Crystal, Symmetry, Case, Functional, Remark, Isotropic part of the ³⁵Cl hyperfine interaction [MHz], b(³⁵Cl) (with A∥ = a + 2b) [MHz]
4H-SiC, -, "complex formed by Cl on the C site and P on the Si site, 4H polytype, charge +1, spin 1/2, on the hexagonal site of C and the hexagonal site of Si, about Cs symmetry, nucleus: Cl with 3 Si at 2.20 to 2.46 Å, part of the defect, 2.46 Å from the atom with the most spin", PBEsol on HSE06 geometries, the isotropic part lacks core polarization; in a test radical the isotropic part was over 25% off the all-electron value, 77.1, 2.21
alpha-Al₂O₃, -, "complex formed by Cl on the O site and F on the O site, charge -1, spin 1/2, about C1 symmetry, nucleus: Cl with 4 Al at 2.20 to 2.43 Å and 1 F at 2.37 Å, part of the defect, 2.43 Å from the atom with the most spin", DD-PBE0 on HSE06 geometries, this charge is never the stable one; the isotropic part lacks core polarization, 20.2, 1.50
monoclinic ZrO2, P21/c, "Al on Zr's site next to Cl on O's site, charge +1, spin 1/2, on the O site with 3 Zr at a mean 2.09 Å, about C1 symmetry, nucleus: Cl with 1 Al at 2.31 Å, 2 Zr at 2.52 to 2.55 Å and 1 O at 2.63 Å, part of the defect, 2.63 Å from the atom with the most spin", r2SCAN on HSE06 geometries, this charge is never the stable one; the isotropic part lacks core polarization; in a test radical the isotropic part was over 25% off the all-electron value, 11.5, 11.9